First-principles data

* CaY2Au2CuIn3 (Cm), Li substituting for Au, 1 in 6: r²SCAN+SOC (remark: doubtful: it includes the strain energy of another functional's geometry) ΔE_sub 1.65 eV
* TaIr (Pmma, no. 51), Ti at the Ir position (Ti(Ir)) (site 1 of 2), 1 out of 12: PET-OMat-S (machine-learned potential) ΔE_sub 1.38 eV
* Pb₄SnSSe₄ (R3m, no. 160), As at the S position (As(S)), 1 out of 4: LDA (remark: doubtful: it includes the strain energy of another functional's geometry) ΔE_sub 1.29 eV
* PbSnSe₂ (P1̄, no. 2), P at the Se position (P(Se)) (next to 2 Pb and 4 Sn), 1 out of 12: LDA (remark: doubtful: it includes the strain energy of another functional's geometry) ΔE_sub 1.14 eV
* Mg₂SiO₄ (Cmc2₁, no. 36), Na at the Si position (Na(Si)), 1 out of 6: r2SCAN (remark: doubtful) ΔE_sub 9.63 eV
* α-V₂O₅ (Pmmn, no. 59), Bi at the vanadium position (Bi(V)), 1 out of 8: r2SCAN ΔE_sub 7.28 eV
* Hf₃Co₂Cu (P4/mmm, no. 123), Pd at the Cu position (Pd(Cu)), 1 out of 4: BEEF-vdW (remark: doubtful: it includes the strain energy of another functional's geometry) ΔE_sub -1.05 eV
* Pd5CdP (P4/mmm), S substituting for P, 1 in 4: r2SCAN ΔE_sub 1.00 eV
* In3B2P2As3 (Cm), Si substituting for As (next to 1 B), 1 in 9: HSE06 ΔE_sub 1.06 eV
* Ga₃Al₂P₃Sb₂ (Cm, no. 8), S at the P position (S(P)) (site 2 of 2), 1 out of 9: PBEsol ΔE_sub 0.21 eV
* Ba3Mg2Cu2Sb4 (P-3m1), P substituting for Sb (4-fold site), 1 in 16: MACE-MPA-0 (machine-learned potential) ΔE_sub -0.30 eV
* RuRh2Co2Al5 (Cm), Cd substituting for Al (next to 6 Al, 3 Co, 4 Rh and 1 Ru), 1 in 15: r2SCAN ΔE_sub 2.70 eV
* Cu₂CdSiS₂Te₂ (C2, no. 5), Sb at the Te position (Sb(Te)), 1 out of 8: r2SCAN ΔE_sub 1.12 eV
* SrCu₂O₂ (Fddd, no. 70), Ga at the Cu position (Ga(Cu)), 1 out of 12: r2SCAN ΔE_sub 0.19 eV
* MgLaCoAl2 (P4/mmm), Pt substituting for Co, 1 in 8: PBEsol ΔE_sub -0.91 eV
* Ga₆PAs₃Sb₂ (C2, no. 5), Cd at the Ga position (Cd(Ga)) (next to 2 As, 1 P and 1 Sb), 1 out of 24: SevenNet-l3i5 (machine-learned potential) ΔE_sub 0.35 eV
* ZrPd₆Ga (P4/mmm, no. 123), Cu at the Pd position (Cu(Pd)) (next to 2 Ga, 8 Pd and 2 Zr), 1 out of 24: PBEsol ΔE_sub 0.34 eV
* Al₂WO₆ (P4₂/mnm, no. 136), Ta at the W position (Ta(W)), 1 out of 4: WC (remark: doubtful: it includes the strain energy of another functional's geometry) ΔE_sub -0.56 eV
* Au₇Cu₂ (P6̄2m, no. 189), Li at the Au position (Li(Au)) (12-fold site), 1 out of 21: r2SCAN ΔE_sub -1.29 eV
* CuO (I4/m), Fe substituting for Cu, 1 in 16: HSE06 (remark: doubtful: the cells may be in different spin or electronic states, so their differences needn't come from the stated change) ΔE_sub -11.36 eV
* Ba₂CdPoO₆ (Fm3̄m, no. 225), F at the O position (F(O)), 1 out of 24: PBEsol (remark: doubtful) ΔE_sub -2.01 eV
* BaPt₄B₄ (I4/m, no. 87), C at the B position (C(B)), 1 out of 12: PET-OMat-S (machine-learned potential) ΔE_sub 2.27 eV
* Ti₂GaC MAX phase, Br at the C position (Br(C)), 1 out of 8: r2SCAN (remark: doubtful) ΔE_sub 3.89 eV
* SrLaIr₂Ga₂ (P3̄m1, no. 164), Pt at the Ir position (Pt(Ir)), 1 out of 8: MACE-MPA-0 (machine-learned potential) ΔE_sub -0.88 eV